Calculated properties

Ni2MgSi2 (I4/mmm, #139) was studied in MACE-MPA-0 (machine-learned potential), where its bulk elastic modulus equals 108 GPa.

CuTiZr2 (P4/mmm, #123) was studied in DFT (PBEsol), where its lowest zone-center optical phonon frequency (negative if imaginary) equals 115.2 cm-1.

Within r2SCAN meta-GGA, a substitutional Al impurity at the Sn site (Al_Sn) in SnSrF6 (R-3, #148) (1 in every 4 substituted) (remark: doubtful: the run may have ended in a false, metastable or unconverged electronic or spin state) is found to have an energy of substitution of -0.4 eV.

Within DFT (PBEsol), the (10-10) surface of Cu2IrMg3 (P-3m1, #164) (t_film = 11.4 Å) is found to have an E_surf of 1.6 J m⁻².

Mn2Fe2CoPd2Ni (Fmmm) was studied in DFT-LDA, where its net magnetization equals 1.7 Bohr magnetons per atom.

The (101) surface of Mg4SnSb (P4/mmm) (11.8 Å film) was studied in DFT (PBEsol), where its E_surf equals 0.5 J m⁻².

A substitutional In impurity at the Ga site (In_Ga) in chalcopyrite GaAgTe2 (1 in every 8 substituted) was studied in r2SCAN meta-GGA, where its energy of substitution equals -0.1 eV.

Within optB88-vdW, Ga2Al4Sr (Pmm2, #25) is found to have a density of states within about 0.4 eV of the Fermi energy of 0.301 states/eV per atom.

Within r2SCAN+rVV10, the (110) surface of CrW2TiN2 (P4mm, #99) (t_film = 8.4 Å) (remark: doubtful: it includes the strain energy of another functional's geometry) is found to have an E_surf of 2.5 J m⁻².

Within r2SCAN+rVV10, Zr2Sc2O7 (C2/m, #12) (remark: doubtful: it includes the strain energy of another functional's geometry) is found to have a formation energy per atom of -3.7 eV/atom.

A substitutional S impurity at the P site (S_P) in Sr4PSe2 (Cmcm, #63) (1 in every 6 substituted) was studied in r2SCAN+SOC (remark: doubtful: it includes the strain energy of another functional's geometry), where its energy of substitution equals -1.0 eV.

Within r2SCAN+D3(BJ)-ATM, a substitutional Ga impurity at the Mg site (Ga_Mg) (site 3 of 3) in Mg4STe3 (Pmn2_1, #31) (1 in every 16 substituted) is found to have a total magnetization of the cell of 1 Bohr magnetons and a largest local spin magnetic moment μ_spin of 0.242 Bohr magnetons.